First-principles data

gas-phase dissociative ionization e⁻ + Mg(OH)(OiPr) → Mg(OiPr) + OH⁺ + 2 e⁻
functional: r²SCAN-D4//ωB97X-D3(BJ)
remark: not checked against measurements
0 K thermochemical threshold energy: 17.41 eV

gas-phase ion-pair formation e⁻ + SeCl(NHMe) → Se(NHMe)⁺ + Cl⁻ + e⁻
functional: r²SCAN-D4//ωB97X-D3(BJ)
remark: not checked against measurements
0 K thermochemical threshold energy: 7.16 eV

dissociative electron ionisation of isolated RhH(CO)$_2$ (products: RhH(CO), CO⁺, 2 e⁻)
functional: ωB97M-V//ωB97X-D3(BJ)
remark: not checked against measurements
0 K thermochemical threshold energy: 15.74 eV

dissociative (e,2e) reaction of gas-phase AlOBr leading to neutral AlO and the Br⁺ ion
functional: ωB97M-V//ωB97X-D3(BJ)
remark: not checked against measurements
0 K thermochemical threshold energy: 15.34 eV

the gas-phase dissociative ionization e⁻ + GaCl(NEt2) → Ga(NEt2)⁺ + Cl + 2 e⁻
functional: r²SCAN-D4//ωB97X-D3(BJ)
remark: not checked against measurements
0 K thermochemical threshold energy: 9.81 eV

the gas-phase dissociative ionization e⁻ + PH2(OH) → PH(OH) + H⁺ + 2 e⁻
functional: ωB97M-V//ωB97X-D3(BJ)
remark: not checked against measurements
0 K thermochemical threshold energy: 16.71 eV

gas-phase ion-pair formation e⁻ + Te(NMe2) → Te⁻ + NMe2⁺ + e⁻
functional: ωB97M-V//ωB97X-D3(BJ)
remark: not checked against measurements; a ground state's spin is unsure; the ion is taken intact, though it has a lower isomer
0 K thermochemical threshold energy: 8.75 eV

the gas-phase ion-pair formation e⁻ + Ir(NH2)2 → Ir(NH2)⁺ + NH2⁻ + e⁻
functional: B2GP-PLYP-D3(BJ)//ωB97X-D3(BJ)
remark: not checked against measurements
0 K thermochemical threshold energy: 11.11 eV

gas-phase dissociative ionization e⁻ + Pt(MeCp)Me → PtMe + MeCp⁺ + 2 e⁻
functional: PBE0-D3(BJ)//ωB97X-D3(BJ)
remark: not checked against measurements; a ground state's spin is unsure
0 K thermochemical threshold energy: 10.31 eV

the gas-phase dissociative electron attachment e⁻ + Si(nBu)Cl2 → Si(nBu)Cl + Cl⁻
functional: ωB97M-V//ωB97X-D3(BJ)
remark: not checked against measurements
0 K thermochemical threshold energy: -0.32 eV

e + SiOCl$_2$ → O + SiCl$_2$+ + 2e (dissociative ionization, gas phase)
functional: r²SCAN-D4//ωB97X-D3(BJ)
remark: not checked against measurements
0 K thermochemical threshold energy: 14.95 eV

gas-phase dissociative ionization e⁻ + AlBr3(NHMe2) → AlBr3⁺ + HNMe2 + 2 e⁻
functional: PBE0-D3(BJ)//ωB97X-D3(BJ)
remark: not checked against measurements
0 K thermochemical threshold energy: 12.09 eV

gas-phase dissociative ionization e⁻ + HiPr-fmd → (CH3)2CHNHCHNC(CH3)2⁺ + H + 2 e⁻, parent molecule: N,N'-diisopropylformamidine
functional: B2GP-PLYP-D3(BJ)//ωB97X-D3(BJ)
remark: this method's mean absolute error is over its lab check's limit
0 K thermochemical threshold energy: 8.74 eV

gas-phase ion-pair formation e⁻ + AsH(iPr) → As(iPr)⁺ + H⁻ + e⁻
functional: ωB97M-V//ωB97X-D3(BJ)
remark: not checked against measurements
0 K thermochemical threshold energy: 9.99 eV

gas-phase dissociative ionization e⁻ + GaMe(SiMe3) → Ga(SiMe3)⁺ + CH3 + 2 e⁻
functional: CCSD(T)//ωB97X-D3(BJ)
remark: not checked against measurements
0 K thermochemical threshold energy: 8.37 eV

the gas-phase dissociative ionization e⁻ + RhCp(CO) → Rh(CO) + Cp⁺ + 2 e⁻
functional: ωB97M-V//ωB97X-D3(BJ)
remark: not checked against measurements; unsure, as CCSD(T) disagrees; a ground state's spin is unsure
0 K thermochemical threshold energy: 11.16 eV